First-principles data

Crystal	System	Method	Remark	Result
thermal ABC-type ALD of NiSi₂ (A = Ni(PF₃)₄, B = SiCl₄, C = H₂) on Si-terminated NiSi₂(111)	doses: 10 Pa for 2 s then 100 Pa for 10 s then 100 Pa for 10 s, with 5 s purges	a mean-field microkinetic model on optB88-vdW//rev-vdW-DF2 (worse than guessing on published processes)	this model missed its lab check; no growth of NiSi2; that may be false, as this functional puts deposition too far uphill; not yet steady	net Ni growth per cycle (300 °C) 0.00 atoms/nm²; net Si growth per cycle (300 °C) 0.00 atoms/nm²
thermal ALD of Ni2Si on Ni-terminated δ-Ni2Si(100) (axes b < a < c) from Ni(tmeda)Cl2, then SiH4, then H2	doses: 10 Pa for 2 s then 100 Pa for 10 s then 100 Pa for 10 s, with 5 s purges, tmeda: tetramethylethylenediamine	a mean-field microkinetic model on RPBE//rev-vdW-DF2 (worse than guessing on published processes)	this model missed its lab check; growth from the precursor alone may be false; the model has no sink for the precursor's carbon, so any that stays limits growth; some by-products' volatility is assumed; the precursor may be bound too weakly, as this method favours another spin; saturation is unsure, as dense layers rebuild the surface; self-limited growth, off the film's composition; the amount may depend on the film's assumed reach	net Ni growth per cycle (100 °C) 17 atoms/nm²; net Si growth per cycle (100 °C) 34 atoms/nm²; net Ni growth per cycle (200 °C) 20 atoms/nm²; net Si growth per cycle (200 °C) 40 atoms/nm²; net Ni growth per cycle (300 °C) 20 atoms/nm²; net Si growth per cycle (300 °C) 40 atoms/nm²
thermal NiSi ALD with the precursor [Ni(tmeda)Cl₂] pulsed before the co-reactant SiH₃N(CH₃)₂ on the mixed Ni–Si termination of NiSi(111)	doses: 10 Pa for 2 s then 100 Pa for 10 s, with 5 s purges, tmeda: tetramethylethylenediamine	a mean-field microkinetic model on r2SCAN+rVV10//rev-vdW-DF2 (worse than guessing on published processes)	this model missed its lab check; growth from the precursor alone may be false; the model has no sink for the precursor's carbon, so any that stays limits growth; some by-products' volatility is assumed; the precursor may be bound too weakly, as this method favours another spin; no growth of NiSi, with solid Si3N4 favoured; that may be false, as this functional puts deposition too far uphill; not yet steady	net Ni growth per cycle (100 °C) 0.00 atoms/nm²; net Si growth per cycle (100 °C) 0.10 atoms/nm²